formula  system  functional  remark  result
a free-standing (101) film of 8 cation layers cut from tetragonal (P42/nmc) Hf0.5Zr0.5O2  indexed on a 3.6 × 3.6 × 5.2 Å cell, Hf and Zr in alternate planes, with 4 × (O replaced by 2 F) on each face per 45 Å² cell  r2SCAN+rVV10  not checked against measurements; the film left that phase as it relaxed, and what it became depends on the search  effective coordination number in cation layer 1 (counted from the face with the higher vacuum level) 6.3; effective coordination number in cation layer 2 (counted from the face with the higher vacuum level) 6.6; effective coordination number in cation layer 3 (counted from the face with the higher vacuum level) 6.5; effective coordination number in cation layer 4 (counted from the face with the higher vacuum level) 6.3; effective coordination number in cation layer 5 (counted from the face with the higher vacuum level) 6.4; effective coordination number in cation layer 6 (counted from the face with the higher vacuum level) 6.6
freestanding (112)-oriented tetragonal HfO₂ (P42/nmc) thin film with a thickness of 8 cation layers  Miller indices referred to a 3.6 × 3.6 × 5.2 Å cell, under -3% biaxial strain, clean surfaces  r2SCAN+rVV10  not checked against measurements; it may have no barrier to the lower form; only metastable  effective coordination number in cation layer 1 (counted from the surface, mean of both faces) 5.7; effective coordination number in cation layer 2 (counted from the surface, mean of both faces) 6.4; effective coordination number in cation layer 3 (counted from the surface, mean of both faces) 7.0; effective coordination number in cation layer 4 (counted from the surface, mean of both faces) 6.4
free-standing (111) slab of cubic (Fm-3m) ZrO₂ with 3 cation layers  clean surface, symmetry-constrained  r2SCAN+rVV10  not checked against measurements; keeps its phase only while its symmetry is held  effective coordination number in cation layer 1 (counted from the surface, mean of both faces) 7.0; effective coordination number in cation layer 2 (counted from the surface, mean of both faces) 8.0